DFT results

[r2SCAN] Hf₆RhZn₅ [Immm]: Hf 5d PDOS at EF (states/eV/Hf atom) = 0.67, Rh 4d PDOS at EF (states/eV/Rh atom) = 0.98, Zn 3d PDOS at EF (states/eV/Zn atom) = 0.011
[r2SCAN] CaMg₂Cu₃ [P6₃/mmc]: Ca 3d PDOS at EF (states/eV/Ca atom) = 0.53, Cu 3d PDOS at EF (states/eV/Cu atom) = 0.058
[r2SCAN] Y₂MnAl₃ [P6₃/mmc]: Y 4d PDOS at EF (states/eV/Y atom) = 0.86, Mn 3d PDOS at EF (states/eV/Mn atom) = 0.61, Al 3p PDOS at EF (states/eV/Al atom) = 0.23
[r2SCAN] Mg₃In₄Al [I4/mmm]: In 5s PDOS at EF (states/eV/In atom) = 0.11, In 5p PDOS at EF (states/eV/In atom) = 0.38, Al 3p PDOS at EF (states/eV/Al atom) = 0.24
[r2SCAN] Ba3YZr2O9 [P-3m1]: Ba 5d PDOS at EF (states/eV/Ba atom) = 0.035, Y 4d PDOS at EF (states/eV/Y atom) = 0.009, Zr 4d PDOS at EF (states/eV/Zr atom) = 0.005, O 2p PDOS at EF (states/eV/O atom) = 0.60
[r2SCAN] Mg₂MnPd₆ [P4₂/mnm]: Mn 3d PDOS at EF (states/eV/Mn atom) = 0.20, Pd 4d PDOS at EF (states/eV/Pd atom) = 0.23
[r2SCAN] ordered BaIn₂.₅Ga₁.₅ [P-4m2]: Ba 5d PDOS at EF (states/eV/Ba atom) = 0.16, In 5s PDOS at EF (states/eV/In atom) = 0.053, In 5p PDOS at EF (states/eV/In atom) = 0.18, Ga 4s PDOS at EF (states/eV/Ga atom) = 0.031, Ga 4p PDOS at EF (states/eV/Ga atom) = 0.18
[r2SCAN] Cu4CrS4 [I-42m]: Cu 3d PDOS at EF (states/eV/Cu atom) = 0.099, Cr 3d PDOS at EF (states/eV/Cr atom) = 0.85, S 3p PDOS at EF (states/eV/S atom) = 0.18
[r2SCAN] Nb3VIr4 [P2/m]: Nb 4d PDOS at EF (states/eV/Nb atom) = 0.83, V 3d PDOS at EF (states/eV/V atom) = 0.94, Ir 5d PDOS at EF (states/eV/Ir atom) = 0.38
[r2SCAN] Sr₂Pt₃Ga₄Al [P-4m2]: Sr 4d PDOS at EF (states/eV/Sr atom) = 0.44, Pt 5d PDOS at EF (states/eV/Pt atom) = 0.29, Ga 4s PDOS at EF (states/eV/Ga atom) = 0.048, Ga 4p PDOS at EF (states/eV/Ga atom) = 0.49, Al 3p PDOS at EF (states/eV/Al atom) = 0.26
[r2SCAN] Hf₂TaIn [P4/mmm]: Hf 5d PDOS at EF (states/eV/Hf atom) = 0.72, Ta 5d PDOS at EF (states/eV/Ta atom) = 1.16, In 5s PDOS at EF (states/eV/In atom) = 0.014, In 5p PDOS at EF (states/eV/In atom) = 0.37
[r2SCAN+rVV10] Sr2EuSe3 [P-3m1]: Sr 4d PDOS at EF (states/eV/Sr atom) = 0.004, Eu 5d PDOS at EF (states/eV/Eu atom) = 0.007, Eu 4f PDOS at EF (states/eV/Eu atom) = 0.66, Se 4p PDOS at EF (states/eV/Se atom) = 0.004
[r2SCAN] Mg2Zn2Ga3 [C2/m]: Zn 3d PDOS at EF (states/eV/Zn atom) = 0.009, Ga 4s PDOS at EF (states/eV/Ga atom) = 0.088, Ga 4p PDOS at EF (states/eV/Ga atom) = 0.37
[r2SCAN] ScPd₅Ag₂ [I4/mmm]: Sc 3d PDOS at EF (states/eV/Sc atom) = 0.30, Pd 4d PDOS at EF (states/eV/Pd atom) = 0.35, Ag 4d PDOS at EF (states/eV/Ag atom) = 0.055
[r2SCAN+U] Ba2SrCu3O6 [P4/mmm]: Ba 5d PDOS at EF (states/eV/Ba atom) = 0.055, Sr 4d PDOS at EF (states/eV/Sr atom) = 0.008, Cu 3d PDOS at EF (states/eV/Cu atom) = 0.43, O 2p PDOS at EF (states/eV/O atom) = 0.52
[r2SCAN] La₄RuIr [Cmmm]: La 5d PDOS at EF (states/eV/La atom) = 0.68, La 4f PDOS at EF (states/eV/La atom) = 0.062, Ru 4d PDOS at EF (states/eV/Ru atom) = 0.14, Ir 5d PDOS at EF (states/eV/Ir atom) = 0.11
[r2SCAN] TaV2P [Cmcm]: Ta 5d PDOS at EF (states/eV/Ta atom) = 0.38, V 3d PDOS at EF (states/eV/V atom) = 0.71, P 3p PDOS at EF (states/eV/P atom) = 0.028
[r2SCAN] WFeNi₂ [I-4m2]: W 5d PDOS at EF (states/eV/W atom) = 0.67, Fe 3d PDOS at EF (states/eV/Fe atom) = 0.91, Ni 3d PDOS at EF (states/eV/Ni atom) = 0.78
[r2SCAN] LaAmO₄ [R-3m]: La 5d PDOS at EF (states/eV/La atom) = 0.020, La 4f PDOS at EF (states/eV/La atom) = 0.011, Am 6d PDOS at EF (states/eV/Am atom) = 0.008, Am 5f PDOS at EF (states/eV/Am atom) = 1.05, O 2p PDOS at EF (states/eV/O atom) = 0.24
[r2SCAN] Sr2CaPd2 [Immm]: Sr 4d PDOS at EF (states/eV/Sr atom) = 0.42, Ca 3d PDOS at EF (states/eV/Ca atom) = 0.28, Pd 4d PDOS at EF (states/eV/Pd atom) = 0.13
[r2SCAN] SrAu6Si [R-3m]: Sr 4d PDOS at EF (states/eV/Sr atom) = 0.31, Au 5d PDOS at EF (states/eV/Au atom) = 0.091, Si 3p PDOS at EF (states/eV/Si atom) = 0.66
[r2SCAN] Th₃AuC [Cmcm]: Th 6d PDOS at EF (states/eV/Th atom) = 0.73, Th 5f PDOS at EF (states/eV/Th atom) = 0.24, Au 5d PDOS at EF (states/eV/Au atom) = 0.073, C 2p PDOS at EF (states/eV/C atom) = 0.19
[r2SCAN] Ca₅Ag₂Bi [I4/mcm]: Ca 3d PDOS at EF (states/eV/Ca atom) = 0.46, Ag 4d PDOS at EF (states/eV/Ag atom) = 0.022, Bi 6s PDOS at EF (states/eV/Bi atom) = 0.009, Bi 6p PDOS at EF (states/eV/Bi atom) = 0.13
[r2SCAN] Y2FeCo2 [Immm]: Y 4d PDOS at EF (states/eV/Y atom) = 0.64, Fe 3d PDOS at EF (states/eV/Fe atom) = 0.52, Co 3d PDOS at EF (states/eV/Co atom) = 0.47